First-principles data

[DFT-HSE06] near-interface H-decorated P_Si defect in the polar-face SiO2/4H-SiC stack, depth 3.2 Å in the 4H-SiC, SiO2 on Si-face (0001), interface 1 (remark: one site in one model; not checked against measurements): binding energy (positive if bound) relative to a free H atom (charge +1 before and after) = 0.01 eV, binding energy (positive if bound) relative to a free H atom (charge 0 before and after) = 2.09 eV, binding energy (positive if bound) relative to a free H atom (Fermi level at mid-gap of 4H-SiC) = 0.26 eV, binding energy (positive if bound) relative to a free H atom (Fermi level at the CBM of 4H-SiC) = 1.83 eV